{"formula": "TaMn2Ga", "sg": "#123", "case": "(001)-plane biaxial strain: +3.6%", "xc": "PET-OMat-S (machine-learned potential)", "strain-induced change in total energy [meV atom⁻¹]": 24.03, "mean in-plane stress (negative in compression) [GPa]": 7.287}